Simulation summary

compound; symmetry; theory; elastic constant C33 [GPa]; elastic constant C44 [GPa]; Poisson's ratio (Hill)
trigonal Al1 B4 In1 N6; P3m1; DFT-PBEsol; 689.8; 118.4; 0.256